Computed values

AlCu₃Ni₃Ru in R3m / PET-OMat-S (machine-learned potential) / elastic stiffness constant C11 295.1 GPa / elastic stiffness constant C12 134.5 GPa / elastic stiffness constant C13 91.39 GPa / elastic stiffness constant C33 325.6 GPa / elastic stiffness constant C44 34.03 GPa
Au₂Cd₂La in I4/mmm, keeping the LaAu₂Zn₂ lattice / MACE-MPA-0 (machine-learned potential) / elastic stiffness constant C11 128.1 GPa / elastic stiffness constant C12 140.4 GPa / elastic stiffness constant C13 141.2 GPa / elastic stiffness constant C33 202.8 GPa / elastic stiffness constant C44 31.12 GPa
HoIO₄Y₂ in P4/mmm / MACE-MPA-0 (machine-learned potential) / elastic stiffness constant C11 186.7 GPa / elastic stiffness constant C12 60.51 GPa / elastic stiffness constant C13 25.71 GPa / elastic stiffness constant C33 88.17 GPa / elastic stiffness constant C44 -3.08 GPa
Al₄CoCu₅ in P4/mmm / PET-OMat-S (machine-learned potential) / elastic stiffness constant C11 115.5 GPa / elastic stiffness constant C12 134.8 GPa / elastic stiffness constant C13 118.6 GPa / elastic stiffness constant C33 173.6 GPa / elastic stiffness constant C44 81.00 GPa
Al₃Pt in P6₃/mmc / DFT-r2SCAN (remark: doubtful: the cell is unstable against strain in DFT) / elastic stiffness constant C11 75.41 GPa / elastic stiffness constant C12 242.7 GPa / elastic stiffness constant C13 75.72 GPa / elastic stiffness constant C33 307.5 GPa / elastic stiffness constant C44 47.02 GPa
MgSnS2 in P4/nmm / PET-OMAD-S (machine-learned potential) (remark: doubtful: it relaxed to a cell whose proportions differ from the given one's by over 8%) / elastic stiffness constant C11 100.7 GPa / elastic stiffness constant C12 52.00 GPa / elastic stiffness constant C13 25.89 GPa / elastic stiffness constant C33 74.52 GPa / elastic stiffness constant C44 -13.37 GPa
Al₃AuCu₂ in P4/mmm / SevenNet-0 (machine-learned potential) / elastic stiffness constant C11 115.7 GPa / elastic stiffness constant C12 122.0 GPa / elastic stiffness constant C13 123.3 GPa / elastic stiffness constant C33 167.5 GPa / elastic stiffness constant C44 23.45 GPa
Al₃Au₄La in P4/mmm, keeping the LaAu₄Ga₃ lattice / HISS / elastic stiffness constant C11 150.1 GPa / elastic stiffness constant C12 59.73 GPa / elastic stiffness constant C13 80.79 GPa / elastic stiffness constant C33 180.9 GPa / Poisson's ratio (Voigt–Reuss–Hill average) 0.353 / longitudinal wave velocity of the polycrystalline aggregate 3.735 km s⁻¹
PbZnSnS3 in P3m1 / DFT-PBEsol (remark: doubtful: the cell is unstable against strain in DFT) / elastic stiffness constant C11 10.59 GPa / elastic stiffness constant C12 107.2 GPa / elastic stiffness constant C13 22.62 GPa / elastic stiffness constant C33 30.76 GPa / elastic stiffness constant C44 -52.51 GPa
SSeSrZn in R3m / DFT-PBEsol (remark: doubtful: the cell is unstable against strain in DFT) / elastic stiffness constant C11 53.56 GPa / elastic stiffness constant C12 90.33 GPa / elastic stiffness constant C13 43.20 GPa / elastic stiffness constant C33 103.4 GPa / elastic stiffness constant C44 8.08 GPa
V4FeTe4 in I4/m / PET-OMat-S (machine-learned potential) / elastic stiffness constant C11 64.23 GPa / elastic stiffness constant C12 67.12 GPa / elastic stiffness constant C13 30.73 GPa / elastic stiffness constant C33 128.8 GPa / elastic stiffness constant C44 45.61 GPa
Au₅BiCu₄ in P3m1 / PET-OMAD-S (machine-learned potential) / elastic stiffness constant C11 153.8 GPa / elastic stiffness constant C12 132.2 GPa / elastic stiffness constant C13 91.85 GPa / elastic stiffness constant C33 173.8 GPa / elastic stiffness constant C44 16.42 GPa